Within r2SCAN, C1 Cs1 Te2 V2 (P4/mmm) (remark: the magnetic order is undecided) is found to have a largest atomic moment of 1.44 μB, a magnetisation of 0.00 T, a size of the spin polarisation at Fermi level of 0.00 % and a lead of parallel spins over the best other order of -1 meV per magnetic atom.

Within r2SCAN, ScZrTiFe6 (I-4m2) is found to have a largest atomic moment of 2.52 μB, a magnetisation of 0.93 T and a size of the spin polarisation at Fermi level of 14 %.

KCN (C2/m) was studied in r2SCAN, where its shear modulus equals 9 GPa and its Young's modulus equals 24 GPa.

MnCo2B2 (Cmmm) was studied in r2SCAN, where its gain of a spin spiral over the lowest collinear order equals 0.0 meV per magnetic atom, its twist of the spin spiral equals 0 ° per nm, its angle from collinear of the spiral's nearest spins that turn equals 0.00 ° and its share of a twist's cost that competing couplings take away equals 15 %.

Within r²SCAN+rVV10, vacancy-ordered double perovskite Rb2ZrI6 (Fm-3m) is found to have a shear modulus of 7 GPa and a Young's modulus of 19 GPa.

Bi1 O4 Ru1 (C2/c) was studied in r2SCAN, where its shear modulus equals 63 GPa and its Young's modulus equals 158 GPa.

Within r2SCAN, Fe8 Pd9 Pt9 (P4/m) is found to have a shear modulus of 72 GPa and a Young's modulus of 194 GPa.

Sm6Co2Ga (Immm) was studied in PBEsol+DMFT at 600 K with a fixed double counting, paramagnetic (remark: 4f levels left out; 4f moments left out), where its paramagnet's gap by DMFT equals 0.0 eV, its mass enhancement by DMFT equals 1.10, its electronic heat capacity coefficient γ by DMFT, per formula unit equals 21.2 mJ/(mol K²), its instantaneous local moment by DMFT equals 1.45 μB and its lasting local moment by DMFT equals 0.20 μB.

Within r²SCAN+U, La3 O6 Ti1 (P-1) (remark: the magnetic order is undecided) is found to have a magnetic moment of 0.10 μB per atom.

Within r2SCAN, Ga2 O5 Si1 (Pnma) is found to have a magnetic moment of 0.00 μB per atom.

Sr7Sc6ZrO18 (R-3) (compare: mixture) was studied in BEEF-vdW against the same mixture relaxed again, where its energy in BEEF-vdW above the mixture of its competing phases equals 43 meV per atom.

Co1 Ru1 Te6 W1 (P-1) was studied in r²SCAN+rVV10, where its magnetic moment equals 0.00 μB per atom.

Within HSE06, K1 Mg1 P1 (P4/nmm) is found to have a theoretical band gap of 2.58 eV.

β-Fe2O(PO4) was studied in r²SCAN+U, where its formation energy equals -2.08 eV per atom.

ScNbSe4 (P2) was studied in r²SCAN+rVV10, where its volume equals 24.0 Å³ per atom.

Within r²SCAN+rVV10, Hg4 Na1 Sb1 Te3 (R3) is found to have a formation energy of -0.25 eV per atom.